At the r²SCAN molecular dynamics level, the recoil ejection of F from the surface of rearranged form of bare monoclinic HfO2(001), then modified (O replaced by 2 F: 5.7 per nm²) (kick along the outward normal to the F atom, which has 1 F-Hf bond to the surface and is outermost, 1.06 nm² cell at 0 K) (remark: not checked against measurements; the fragment may still share charge with the slab where its flight was stopped) shows an estimated outward kinetic energy Ek retained by the fluorine atom after ejection by a recoil of 8.017 eV of 0.20 eV. According to LAK on r²SCAN geometries, an O atom (bonded to 3 Ga; 3.59 Å from the defect) at an O vacancy holding one H (charge +1; as H on metal; the missing O was bonded to 3 Ga; nearest metals Ga at 1.8 Å, Ga at 2.1 Å, Ga at 2.4 Å, Ga at 3.2 Å and Ga at 3.5 Å) in amorphous form of Ga2O3 (remark: such values missed their lab check; a learned potential made the glass) has a NQCC C_Q for ¹⁷O of 5.19 MHz. According to r²SCAN on r²SCAN+rVV10 geometries, one N2 molecule in amorphous MgAl2O4 network (lowest-energy interstitial site of one cell, centre 2.23 Å from the nearest pristine host atom, shortest contact with the host N···O 2.39 Å) (remark: not checked against measurements; a learned potential made the glass; bonds of the glass change) has a dissolution energy (referenced to the free gas, negative if favorable) of 2.18 eV. At the r²SCAN level, an added O atom (bonded to 1 Hf at 2.04 Å and 3 Ti at 2.13 to 2.15 Å; 1.2 Å outside the electrode's outer plane that the polarization points towards) at interstitial O (1.2 Å outside the electrode's outer plane that the polarization points towards) in a stack of orthorhombic Hf0.5Zr0.5O2 between TiN(111) electrodes with 5.6 more O per nm² (remark: one small model of the interface; the oxide has a head-to-head domain wall; includes a wider rearrangement of the stack; atoms move off their sites) shows a Bader partial charge q of oxygen (ground state) of -1.39 e. According to RPBE//r²SCAN+rVV10, the etch step *In + *OH + HBr(g) → *In-Br + H2O(g) (HBr turning OH into H2O, with its Br going to In; once the site has reacted with 1 HBr) on adsorbate-free amorphous InGaZnO4 (A = 1.16 nm² per surface cell) (remark: not checked against measurements; one patch of a glass that a learned potential made; other bonds change too; the path doesn't form the gaseous product; the reference surface relaxed to a lower form) has a reverse reaction barrier with the products still adsorbed of 1.41 eV. At the r²SCAN level, a defect pair of Al at the Zr position and Ge at the Zr position in monoclinic ZrO2 (P21/c) (ground-state structure at each charge state q) (remark: not checked against measurements) shows a V_rel (q = -3, EF = VBM) of 10.4 Å^3, a trace of the relaxation volume tensor for q = -3, EF at the CBM of 10.0 Å^3, a formation energy shift per percent of tensile biaxial (001) strain, q = -3, at EF = EV of -40 meV/% and a rate of change of formation energy with axial tensile strain, stress applied along [100] only, charge -3, electron chemical potential at the valence band maximum of -190 meV/%. At the HSE06-D3(BJ)//r²SCAN+rVV10 with a CCSD(T) cluster correction level, the etch step (*Si)2(*SiH)Si• + HCl(g) → (*Si)2(*SiH)SiCl + H(g) (the dangling bond taking Cl from HCl) on Si(100)-(2×1), with one H on each dimer atom (1.18 nm² cell) (remark: not checked against measurements) shows an energy change on adsorption of the intact reactant (negative if bound) of -0.16 eV, a relative energy of the separated products (separated reactants = 0) of 0.32 eV, an E(adsorbed products) − E(separated reactants) of 0.33 eV and a desorption energy of the gas-phase product of -0.01 eV. At the HSE level, Au at the Al position in α-Al2O3 (charge -1, spin 1/2, about C1 symmetry, nucleus: O with 3 Al at 1.82 to 1.95 Å and 1 Au at 2.28 Å, 2.28 Å from the atom with the most spin) shows a smallest-magnitude principal value of the ¹⁷O hyperfine tensor of -31.9 MHz, an intermediate-magnitude principal value of the ¹⁷O hyperfine tensor of -32.0 MHz, a ¹⁷O principal hyperfine coupling constant (largest in magnitude) of -81.9 MHz and a core-polarisation term of the isotropic ¹⁷O HFCC of 13.3 MHz. At the rev-vdW-DF2 level, Sc in place of one Al atom in the top plane of the Al-terminated NiAl(100) surface (remark: this method missed its lab check on pure metals) shows a segregation energy relative to the equivalent site 5.7 Å below the surface (negative if this site is favored) of -1.25 eV. According to r²SCAN, an In atom (bonded to 6 O; 3.50 Å from the defect) at interstitial H (charge +1; as a hydroxyl; nearest metals In at 2.6 Å, In at 2.6 Å, In at 2.8 Å, Ga at 2.8 Å and Ga at 3.0 Å) in amorphous In-Ga oxide (In:Ga = 2:1) (remark: such values missed their lab check, which had only other elements; a learned potential made the glass; the sign means little, as η is near 1) has a ¹¹⁵In nuclear quadrupole coupling constant (C_Q) of 211 MHz and a quadrupolar asymmetry of 0.95. According to transition-state theory on rev-vdW-DF2//r²SCAN+rVV10, the reaction NH3(g) + C2H5* → NH2* + C2H6(g) (exchange with a surface group; the molecule's H atom bonds to the surface group's C atom, and the rest of the molecule stays on the surface) at a surface Ga atom on otherwise H-covered GaN(0001) (H on three top atoms in four, a neighbouring Ga bears H, 1.05 nm² cell) (remark: not checked against measurements; the barrier may be largely the molecule's release from another site) has a log10 r (r in s⁻¹ per free site), from the gas phase at 1 Torr and 700 °C of 3.4, a log10 r (r in s⁻¹ per free site), from the gas phase at 1 Torr and 900 °C of 3.3, a log10 r (r in s⁻¹ per free site), from the gas phase at 1 Torr and 1100 °C of 3.2, a log10 of the rate constant in s⁻¹ from the adsorbed state at 700 °C of 5.6, a log10 of the rate constant in s⁻¹ from the adsorbed state at 900 °C of 6.8 and a log10 of the rate constant in s⁻¹ from the adsorbed state at 1100 °C of 7.7. At the ωB97X-D3(BJ) level, the product complex of the gas-phase ligand exchange Co(tmeda)Cl2 + SiH(CH3)3 → CoH(tmeda)Cl + SiCl(CH3)3 (quartet; tmeda: tetramethylethylenediamine) shows a r(Si–Cl) for the bond made in the reaction of 2.10 Å and a bond order (Mayer) of the Si–Cl bond formed on going from reactants to products of 0.98. According to harmonic transition-state theory on rev-vdW-DF2, the reaction Hf(NH2)Cp2* → HfCp2(NH)* + H* on Hf/N-terminated HfN(100) (remark: this method missed its lab check on barriers) has a log10 of the forward rate coefficient in s⁻¹ at 200 °C of 3.0, a log10 of the forward rate coefficient in s⁻¹ at 300 °C of 4.8 and a log10 of the forward rate coefficient in s⁻¹ at 400 °C of 6.0. According to rev-vdW-DF2, the reaction Al(C2H5)3Cl* → Al(C2H5)2Cl* + C2H5* on Al/Cu-terminated η2-CuAl(001) (axes b < c < a) has a TS Al···C distance (bond cleavage) of 2.44 Å, a magnitude of the imaginary frequency at the transition state in the rigid-slab approximation of 83 1/cm, a net Bader charge of the adsorbate at the transition state of -1.01 e and a ZPE correction to Ea,fwd of -0.02 eV. According to HSE06 on r²SCAN geometries, a Zn atom (neighbours O at 1.95, 1.97, 2.00 and 2.12 Å; nearest metal Zn at 2.82 Å; 4.72 Å from the defect) at an O vacancy holding one H (charge 0; as H on metal; the missing O was bonded to 1 In, 2 Ga and 1 Zn; nearest metals Zn at 1.7 Å, Ga at 1.9 Å, Ga at 2.3 Å, In at 2.7 Å and Ga at 3.2 Å) in amorphous In-Ga-Zn-O (In:Ga:Zn = 1:3:6) (remark: not checked against measurements; a learned potential made the glass; it may ionize in a larger cell; the isotropic part lacks core polarization; this form is never the stable one in HSE06) has an A_iso(⁶⁷Zn) of 41.6 MHz, a ⁶⁷Zn hyperfine principal value (smallest in magnitude) of 36.0 MHz, a ⁶⁷Zn hyperfine tensor eigenvalue of second-largest magnitude of 38.1 MHz and a largest-magnitude principal value of the ⁶⁷Zn hyperfine tensor of 50.6 MHz. At the PBEsol + non-self-consistent spin-orbit coupling on rescaled r²SCAN geometries level, a self-supporting film (orientation (112), thickness 0.7 nm) of tetragonal Al3Hf (I4/mmm) (Al3Ti-type (D0₂₂), slab of 3 atomic layers) shows a DOS at EF of 0.689 states/(eV atom). At the DD-r²SCAN level, a defect pair of Mg at the Si position and Ti at the Si position in 4H-SiC (P63mc) (Si_k–Si_k site pair, M(q = 0) = 2 μ_B, M(q = -1) = 1 μ_B) (remark: the spin is unsure; from an extrapolated curve; such barriers missed their lab check, and real ones can be far lower) shows a classical barrier for hole capture at charge state -1 (configuration-coordinate diagram) of 0.24 eV. At the DD-RSH-CAM level, Pt at the Ga position in cubic Ga7AlAs8 (F-43m) (ordered alloy, Wyckoff position 4a, coordinated by 4 As at an average distance of 2.46 Å) shows a FWHM at 300 K of the luminescence from electron capture by a centre of charge 0 of 0.18 eV. According to r²SCAN molecular dynamics, one impact of a neutral 5 eV H atom on bare Si0.5Ge0.5(100), with buckled dimers (p(2×2)) (incident along the normal, aimed at a point 0.1 Å from the highest Si atom, on a line that passes 0.10 Å from Si 0.9 Å below the top and 1.97 Å from Ge 3.1 Å below the top, slab at 0 K, at the moment of the greatest force on the projectile) (remark: one trajectory, not a mean) has a force on the incident particle of 35.0 eV/Å, a rNN(projectile–Si) of 0.95 Å, a depth z of the projectile (z = 0 at the topmost host atom, z > 0 below) of -0.02 Å and a projectile KE of 0.26 eV. At the optB88-vdW//rev-vdW-DF2 level, the reaction RuCl2(CO)* → RuCl(CO)* + Cl* on Al/Ru-terminated RuAl(110) (remark: the same calculation in rev-vdW-DF2 missed its lab check) shows a forward activation barrier from the adsorbed reactant of 0.17 eV. At the B3LYP-D4/C-PCM level, the first transition state in the aqueous cleavage of the Si-Si bond of SiH2-Si on an edge of a ten-atom cage cut from silicon and capped with H, as on a (100) face (a cluster model of silicon) by water (helped by NH3) (3 further explicit waters, etchant at 1 mol/L, direct path with no adduct; at this point: Si-O forms, Si-Si breaks and H transfer) shows a r(Si–Si_leaving) of 2.500 Å, an imaginary frequency (absolute value) of 897 1/cm, an interatomic distance r(Si-O) for the developing bond of 1.980 Å and an entering group–reaction centre–leaving group angle of 173 degrees. According to HSE06 on r²SCAN geometries, an O atom (bonded to 2 In and 2 Zn; 3.19 Å from the defect) at interstitial H (charge -1; as a hydroxyl; nearest metals Zn at 2.4 Å, In at 2.5 Å, Zn at 2.6 Å, In at 2.7 Å and Zn at 2.7 Å) in amorphous In-Zn oxide (In:Zn = 1:2) (remark: such values missed their lab check; a learned potential made the glass; it may ionize in a larger cell; metals trap two of the electrons, and in HSE06 such forms are almost never as stable as charge +1) has a NQCC C_Q for ¹⁷O of 2.19 MHz. According to r²SCAN ΔSCF on HSE06 geometries, a Si atom (bonded to 1 H at 1.49 Å and 3 O at 1.60 to 1.63 Å; bonded to the added H; 1.3 Å into the amorphous SiO2 from the interface) at an O vacancy with added H (charge +1; at the interface) in a stack of amorphous HfO2 film on amorphous SiO2 (remark: atoms' shifts narrowly missed their lab check; one small model of the interface; the frozen core made Si's shifts 12% too large in test molecules) has a Si 2p CLS vs. mean BE inside defect-free a-SiO2 of 0.31 eV. At the rev-vdW-DF2 level, the band of the C-H stretch of CH3 bonded to N (the lower in wavenumber of 2 such; one mode per cell) at the reacting site after the step SiMe3(NMe2) → SiMe3* + NMe2* on bare β-Si3N4(0001) (1.5 nm² cell) (remark: such values missed their lab check in r2SCAN+rVV10; the product may have lower forms) shows a band position (harmonic approximation) of 2868 1/cm.